Crystal & Symmetry & System & Theory & Remark & Lowest optical-branch frequency at the BZ center (negative for an imaginary mode) [cm⁻¹] \\
\hline
CaF2-type iron disilicide & - & +3.6% (001) biaxial strain, out-of-plane dimension fixed & DFT-PBEsol & doubtful: differences from other cells or methods may come from unequal k-meshes, smearings or other settings & 260.0 \\
PbGe$_{2}$Si$_{5}$ & Cm & - & DFT (LDA) & - & 53.83 \\